Mo1 Si2 [I4/mmm], Pt solute, chemical potentials bounded by the elemental phases or spontaneous vacancy formation, competing compounds not considered; DFT (r2SCAN) (remark: not checked against measurements; may not be converged with the cell's size; this route is in doubt); activation energy for interstitial diffusion at equilibrium under Mo-rich conditions, referenced to the most stable site: 5.58 eV; activation energy for interstitial diffusion at equilibrium under Si-rich conditions, referenced to the most stable site: 6.44 eV
Ni1 Si1 [Pnma], Ge solute, chemical potentials bounded by the elemental phases or spontaneous vacancy formation, competing compounds not considered; DFT (r2SCAN) (remark: not checked against measurements); activation energy for interstitial diffusion at equilibrium under Ni-rich conditions, referenced to the most stable site: 5.50 eV; activation energy for interstitial diffusion at equilibrium under Si-rich conditions, referenced to the most stable site: 4.55 eV
Si2 Ta1 [P6222], Ru solute, chemical potentials bounded by the elemental phases or spontaneous vacancy formation, competing compounds not considered; optB86b-vdW on r2SCAN geometries (remark: not checked against measurements); activation energy for interstitial diffusion at equilibrium under Ta-rich conditions, referenced to the most stable site: 3.95 eV; activation energy for interstitial diffusion at equilibrium under Si-rich conditions, referenced to the most stable site: 5.31 eV
C1 Ta2 [P-3m1], Ag solute, chemical potentials bounded by the elemental phases or spontaneous vacancy formation, competing compounds not considered; PBEsol on r2SCAN geometries (remark: not checked against measurements; a lower, disordered structure isn't counted; this route is in doubt); activation energy for interstitial diffusion at equilibrium under Ta-rich conditions, referenced to the most stable site: 6.95 eV; activation energy for interstitial diffusion at equilibrium under C-rich conditions, referenced to the most stable site: 7.95 eV